First-principles data

Formula & System & Functional & Remark & Result \\
\hline
a-InGaZnO4 model prepared by cooling at 3 K/ps & In atom (with a share of the trapped electrons; neighbours O at 2.18, 2.19, 2.30, 2.30 and 2.32 Å; nearest metal Ga at 3.15 Å; 3.68 Å from the defect) at interstitial H (charge -1; as a hydroxyl; nearest metals Ga at 2.4 Å, In at 2.5 Å, In at 2.8 Å, In at 3.2 Å and Zn at 3.3 Å) & LAK ΔSCF on r2SCAN geometries & not checked against measurements; a learned potential made the glass; it may ionize in a larger cell; metals trap two of the electrons, and in HSE06 such forms are almost never as stable as charge +1; includes a lasting rearrangement of the glass; without the cell's charged background, about 0.2 eV higher per unit of positive charge & In 3d core-level shift (CLS) from the mean In binding energy in the pristine film -1.26 eV \\
α-cristobalite SiO2(101) with 4.9 Q³ silanols/nm² & N atom (in C6H20HfN3O3Sn; bonded to 2 C and Hf; one of 2 alike) of the adsorbed product of the step Sn-O-H* + Hf(NMe2)4 → Sn-O-Hf(NMe2)3* + HNMe2 (earlier: SnCl4 binds at O-H and loses Cl as HCl, then H2O replaces the grafted group's Cl with OH, releasing HCl (three times)), 0.61 nm⁻² coverage & r2SCAN on r2SCAN+rVV10 geometries & the product may have lower forms & Q_Bader of N (ground state) -1.30 e; Bader charge on N in the core-hole state, including the charge of the hole -1.20 e; adsorbate Bader electron gain in the core-hole state (overstates charge transfer) 0.08; full span of initial-state N 1s XPS shifts within the set of like atoms (highest − lowest) 0.21 eV \\